{"compound": "BeAuScS3", "space_group": "P3m1, No. 156", "method": "r2SCAN meta-GGA", "ΔE_f [eV atom⁻¹]": -1.31}
{"compound": "LiBa4Ta3O12", "space_group": "R3m", "method": "r2SCAN meta-GGA", "magnetic moment per atom [Bohr magnetons per atom]": 0.00}
{"compound": "MgIr4Al3", "space_group": "P4/mmm, No. 123", "method": "r2SCAN meta-GGA", "volume [Å³/atom]": 13.6}
{"compound": "eta-Ta2N3", "space_group": "Pnma", "method": "r2SCAN meta-GGA", "ρ_calc [g/cm3]": 13.49, "energy relative to competing phases [meV/atom]": 55, "cohesive energy [eV atom⁻¹]": 7.29, "density of states at the Fermi energy [per eV per atom]": 0.258}